HSE06-D3(BJ)//r²SCAN+rVV10 run on OH-terminated α-cristobalite SiO2(101) with 4.9 OH nm⁻² as single silanols, reaction O-Si(NCO)3* + NH3 → O-Si(NCO)2(NH2)* + HNCO (co-reactant's ligand exchange; following O-H* + Si(NCO)4 → O-Si(NCO)3* + HNCO; the grafted Si is bonded to one O of the surface), 1.63 nm² surface cell (remark: not checked against measurements; the reference surface relaxed to a lower form) finished: E_ads before reaction (negative = bound) = -0.72 eV, energy of the separated products relative to the separated reactants for the best site identified = 0.12 eV
HSE06 on r²SCAN geometries run on InGaZnO4 (amorphous, quench rate = 270 K/ps), Ga atom (with a share of the trapped electrons; neighbours O at 1.85 and 1.87 Å; H at 1.68 Å; nearest metal In at 2.62 Å; 1.59 Å from the defect) at an O vacancy with one H 2.7 Å away (charge -1; as H on metal; the missing O was bonded to 1 In, 1 Ga and 1 Zn; the metals nearest to the vacant site are In at 1.3 Å, Ga at 1.6 Å, Zn at 2.7 Å, In at 3.1 Å and Ga at 3.4 Å) (remark: such values missed their lab check; a learned potential made the glass; metals trap two of the electrons, and in HSE06 such forms are almost never as stable as charge +1) finished: C_Q(⁷¹Ga) = 17.4 MHz, quadrupolar asymmetry parameter ηQ = 0.84
r²SCAN+rVV10//rev-vdW-DF2 run on MoBr4* on C2H5-precovered Mo(110), 3.6 C2H5 nm⁻², 1.12 nm² surface supercell (remark: the same calculation in rev-vdW-DF2 missed its lab check on clean surfaces; an adsorbed state may be short-lived; it may split as it lands) finished: adsorption energy difference from the bare surface (positive if weaker) = 1.50 eV
r²SCAN run on sodium at the Σ5 (310)[001] symmetric tilt grain boundary in fcc copper, Γ = 1/0.81 atoms/nm² (remark: this method missed its lab check) finished: E_seg,min (from a bulk Cu substitutional site, negative if bound) = -1.32 eV
DD-PBE0 on HSE06 geometries run on zinc-blende gallium phosphide (F-43m), S–O complex (SP–OP), charge +1, spin 1/2, about Cs symmetry, nucleus: P with 4 Ga at 2.35 to 2.37 Å, 2.37 Å from the atom with the most spin, mean of 2 alike (remark: this charge is never the stable one) finished: N↑ − N↓ in the atom's Voronoi cell = 0.081 electrons
binary-encounter-Bethe (BEB) theory on G0W0 levels//ωB97X-D3(BJ) run on gaseous Si(CF3)Cl2, name: dichloro(trifluoromethyl)silicon (remark: not checked against measurements) finished: ⟨σ_ion v⟩ for Maxwellian electrons at kT_e = 2 eV = 1.7e-16 m³/s, ⟨σ_ion v⟩ for Maxwellian electrons at kT_e = 3 eV = 1.7e-15 m³/s, ⟨σ_ion v⟩ for Maxwellian electrons at kT_e = 5 eV = 1.3e-14 m³/s, ⟨σ_ion v⟩ for Maxwellian electrons at kT_e = 10 eV = 8.1e-14 m³/s
transition-state theory with Eckart tunneling on ωB97M-V//ωB97X-D3(BJ) run on gas-phase conversion of RuCl2(CO)3 to RuClI(CO)3 via protonolysis by HI with release of HCl (remark: this method missed its lab check on rates; in ωB97M-V at 300 °C it's limited by collisions, so only an upper bound; overstated, as the saddle lies below the reactants) finished: log10 of the reaction efficiency k/k_coll at 100 °C in the high-pressure limit = 0.0, log10 of the reaction efficiency k/k_coll at 200 °C in the high-pressure limit = 0.0, log10 of the reaction efficiency k/k_coll at 300 °C in the high-pressure limit = 0.0, log10 of the reaction efficiency k/k_coll at 400 °C in the high-pressure limit = 0.0
r²SCAN+rVV10//rev-vdW-DF2 run on surface reaction BHBr2_ads → BBr2_ads + H_ads on single-crystal W(110) (remark: not checked against measurements) finished: ΔEr (each adsorbed species calculated separately) = -0.17 eV
r²SCAN-D4/SMD//B3LYP-D4 run on the aqueous reaction H2O2 + H16Ge10 (SMILES [GeH2]1[GeH]2[GeH2][GeH]3[GeH2][GeH]1[GeH2][GeH]([GeH2]2)[GeH2]3) → H2O + H16Ge10O (SMILES [O]1[GeH2][GeH]2[GeH2][GeH]3[GeH2][GeH]1[GeH2][GeH]([GeH2]2)[GeH2]3), undissociated molecules at 1 mol/L in pure water, no explicit solvent (remark: checked against only a few measurements) finished: Gibbs free energy of reaction at 25 °C = -321.6 kJ mol⁻¹
transition-state theory on rev-vdW-DF2//r²SCAN+rVV10 run on clean InAs (110), reaction SbH3(g) → SbH2* + H* (dissociative adsorption; SbH2 goes to the In atom and H to the As atom) at two bonded surface atoms (bare In and bare As), surface cell area 1.57 nm² (remark: r2SCAN+rVV10 missed its lab check on barriers) finished: decadic logarithm of the rate per available site in 1/s, from the gas phase over the barrier, at 1 Torr and 400 °C = -0.9, decadic logarithm of the rate per available site in 1/s, from the gas phase over the barrier, at 1 Torr and 550 °C = -0.1, decadic logarithm of the rate per available site in 1/s, from the gas phase over the barrier, at 1 Torr and 700 °C = 0.4, base-10 logarithm of the rate constant (s⁻¹) at 400 °C, with the adsorbed state as the initial state = 6.3, base-10 logarithm of the rate constant (s⁻¹) at 550 °C, with the adsorbed state as the initial state = 7.4, base-10 logarithm of the rate constant (s⁻¹) at 700 °C, with the adsorbed state as the initial state = 8.3
RPBE run on Mo at the Σ9 (221)[1-10] symmetric tilt grain boundary in fcc Ir, 1.13 solute atoms per nm² (remark: the same calculation in r2SCAN missed its lab check) finished: energy change on moving the solute from its most stable bulk Ir site to the most stable segregation site (negative if bound) = -0.18 eV
RPBE//rev-vdW-DF2 run on surface step CH2C(O)CHC(O)O* + O* → CHC(O)CHC(O)O* + OH* on the (100) face of rhodium finished: activation energy Ea (reference: reactants adsorbed separately) = 1.37 eV
DD-PBE0 on HSE06 geometries run on w-aluminum nitride, Ca at the Al position (CaAl), charge 0, spin 1/2, about Cs symmetry, nucleus: Al with 4 N at 1.86 to 1.90 Å, 1.9 Å from the atom with the most spin, mean of 2 alike finished: ²⁷Al nuclear quadrupole coupling constant (NQCC) = 6.26 MHz, N↑ − N↓ in the atom's Voronoi cell = -0.005 electrons
r²SCAN-D4/SMD//B3LYP-D4 run on oxidation of the Si–Ge bond in SiH(OH)2-GeH3 (a cluster model of SiGe) by aqueous H2O2 in the presence of HF, 3 additional explicit water molecules, 1 M preassociated etchant, stepwise oxidation (remark: this method missed its lab check) finished: Gibbs energy ΔG of the post-reactive complex relative to the reactants at infinite separation (25 °C) = -462.4 kJ mol⁻¹
PBE0-D3(BJ)//ωB97X-D3(BJ) run on gas-phase dissociative ionization e⁻ + Ni(OH)(hfac) → Ni(OH)⁺ + hfac + 2 e⁻, hfac: hexafluoroacetylacetonato (remark: not checked against measurements) finished: thermodynamic threshold (T = 0 K) = 12.71 eV
HSE06 run on θ-alumina, vacancy–Ga complex (VAl–GaAl), charge -2, spin 1/2, on the Al site with 4 O at a mean 1.77 Å and the Al site with 4 O at a mean 1.77 Å, about C1 symmetry, nucleus: Al with 6 O at 1.84 to 1.97 Å, part of the defect, 3.54 Å from the atom with the most spin finished: ²⁷Al nuclear quadrupole coupling constant (NQCC) = 5.70 MHz, electric field gradient asymmetry parameter = 0.59, N↑ − N↓ in the atom's Voronoi cell = 0.000 electrons